## TaVMoRu (P4mm, #99), biaxial ε∥ = +1.5%, (100) plane
GGA-PBEsol results
frequency of the lowest Γ-point optical mode (negative values denote imaginary frequencies): 116.3 cm⁻¹